According to PBEsol+SOC, I substituting for Se in a sheet of VSe2 (12.5% I) has a net spin moment of the cell of 2.993 μB, a largest spin moment on one atom of 0.806 μB and a largest orbital moment on one atom, in size of 0.032 μB.